barium silver titanium fluoride BaAg$_2$TiF$_8$ (P2/m, #10), (100) biaxial strain, ε$_∥$ = +1.5%, ε$_⊥$ = 0 by B3PW91 → calculated band-gap energy 4.09 eV